First-principles data

Compound; Symmetry; Case; Method; Remark; Result; expt.
RbLaEuF6; P-6; -; HSE06; -; HSE06 band gap 3.24 eV; -
W₂Re₃Co₃B₄; No. 6; -; r²SCAN; -; volume per atom 10.5 Å³ per atom; -
K₂Li₃InS₄; No. 132; -; PBE; -; magnetic moment per atom 0.00 μB per atom; -
CsAsS₂; No. 9; -; r²SCAN; -; "crystallographic density Dx 3.20 g cm⁻³; E_compound − E_competing phases 19 meV/atom; E_coh 3.15 eV/atom"; -
Fe₈P; No. 148; transition: Curie; PBE force theorem, Monte Carlo; -; force-theorem Curie point 1164 K; -
Cs4TlBr5; R-3m; -; r2SCAN+rVV10; -; volume per atom 37.1 Å³ per atom; -
cubic BaF₂; -; -; an optimally tuned hybrid with spin-orbit coupling; -; calculated bandgap energy 11.50 eV; band gap = 10.59 eV (fluorite, low temperature)
FeCo₂Ir₅; No. 12; -; r²SCAN; -; magnetic moment per atom 0.00 μB per atom; -
LiBeN; P-6m2; -; r2SCAN+rVV10; -; B0 73 GPa; -
Mg₂GeO₃(TeO₃); No. 148; -; r2SCAN+rVV10; -; "crystallographic density Dx 4.74 g cm⁻³; E_compound − E_competing phases 47 meV/atom; E_coh 4.87 eV/atom"; -
KBa(CO3)F; P-6m2; -; r2SCAN+rVV10; -; volume per atom 18.4 Å³ per atom; -
Mg(SO3F)2·2H2O; P21/c; -; DD-r2SCANH; -; calculated bandgap energy 11.21 eV; -
AgC; No. 187; -; DD-RSH-CAM with spin-orbit coupling; -; calculated bandgap energy 2.29 eV; -
LiLuTe2; P-421m; compare: structure; BEEF-vdW; -; "E_f (BEEF-vdW) -1.197 eV/atom; BEEF-vdW ensemble standard deviation of the formation energy 0.098 eV/atom; ensemble standard deviation of the energy relative to the lower-energy structure reported in its trial 19 meV/atom; ensemble probability of being more stable than the lower-energy structure reported in its trial 1 %"; -
Ca2Pd2Cd; Immm; -; r²SCAN; -; "crystallographic density Dx 5.96 g cm⁻³; E_compound − E_competing phases -20 meV/atom; total DOS at the Fermi energy 0.40 per eV per atom"; -
cubic perovskite RbMnCl₃; -; -; r2SCAN+U+rVV10; -; "crystallographic density Dx 3.21 g cm⁻³; E_compound − E_competing phases -11 meV/atom"; RbMnCl3 (hexagonal, hexagonal BaTiO3 type, P63/mmc): density = 3.09 g/cm³ (pycnometry)
CuTe₂; No. 205; -; r²SCAN; -; volume per atom 24.4 Å³ per atom; -
RbAlF₄; No. 88; -; PBE; -; calculated bandgap energy 6.88 eV; -
Na8O(PO4)2; R-3; -; r²SCAN; -; "crystallographic density Dx 2.42 g cm⁻³; E_compound − E_competing phases 94 meV/atom; E_coh 4.27 eV/atom"; -
CsTlPdF₆; No. 216; -; r²SCAN; -; "crystallographic density Dx 5.61 g cm⁻³; E_compound − E_competing phases 63 meV/atom; E_coh 3.38 eV/atom"; -
Rb3Pt2Sc3S10; Cm; -; r2SCAN+rVV10; -; calculated smallest valence-to-conduction band separation at the same k-point 1.57 eV; -
WCr2RuRh6; Amm2; -; r²SCAN; -; "site magnetic moment (max.) 2.62 μB; net magnetization 0.00 T; absolute value of the spin polarization at EF 0.0 %; energy change from FM to the most stable non-FM ordering -143.9 meV per magnetic atom"; -
CaRhO3; Cmcm; -; r²SCAN; the magnetic order is undecided; "site magnetic moment (max.) 0.49 μB; net magnetization 0.21 T; absolute value of the spin polarization at EF 100 %; energy change from FM to the most stable non-FM ordering 2 meV per magnetic atom"; -
LaUTe₄; No. 99; -; r²SCAN; the magnetic order is undecided; "site magnetic moment (max.) 2.79 μB; net magnetization 0.18 T; absolute value of the spin polarization at EF 38 %; energy change from FM to the most stable non-FM ordering 0.0 meV per magnetic atom"; -
Os₃Ga₂Ge₃; No. 2; -; HSE06; -; calculated smallest valence-to-conduction band separation at the same k-point 0.70 eV; -
CuNi₂InS₄; No. 121; double counting: fixed, kelvin: 600; PBEsol+DMFT at 600 K with a fixed double counting, paramagnetic; -; "DMFT-calculated electronic gap of the paramagnet 0.0 eV; m*/m_band (DMFT) 1.6; Sommerfeld constant per formula unit calculated within DMFT 24.4 mJ/(mol K²); largest long-lived local moment along one axis in paramagnetic DMFT 0.4 μB; largest equal-time local moment along one axis in DMFT 1.12 μB"; -
ordered Hf₀.₅Zr₀.₅O; No. 174; -; HSE06; -; calculated bandgap energy 0.00 eV; -
Pb(OH)₂; No. 43; -; r²SCAN; -; high-frequency dielectric constant 3.77; -
ordered Cu₃Ta₀.₅Nb₀.₅Te₄; No. 115; -; HSEsol; -; heat of formation -0.39 eV/atom; -
AgVF₇; No. 12; -; r2SCAN+U; -; calculated smallest valence-to-conduction band separation at the same k-point 0.93 eV; -
Cr₃F₈; No. 2; -; r2SCAN+U; -; "site magnetic moment (max.) 3.05 μB; net magnetization 0.33 T; energy change from FM to the most stable non-FM ordering -2 meV per magnetic atom"; -
MgC2O4·2H2O; Fddd; -; r2SCAN+D3; -; heat of formation -1.47 eV/atom; -